Task: estimate the DFT-r2SCAN result for rhombohedral Al1 O3 Rh1 (space group R3c, No. 161).
Answer: net magnetic moment μ 0.00 μ_B/atom

Task: estimate the strained cells' levels (r²SCAN, without spin-orbit coupling) result for cubic Bi2 Ta3 Te5 (space group I-43m, No. 217) (temperature: 600, bands: hse06, carriers: holes, doping: 19).
Answer: hole deformation potential 1.8 eV

Task: estimate the r²SCAN+rVV10 result for tetragonal In2 P1 Sb1 (space group I-42d, No. 122).
Answer: shear modulus μ 28 GPa and Young's modulus E 71 GPa

Q: What does r²SCAN+rVV10 give for the (1 0 5) face of tetragonal Cs3 I2 Mg1 Na1 Se2 (space group I-4m2, No. 119)?
A: The γ_surf is 0.31 J m-2.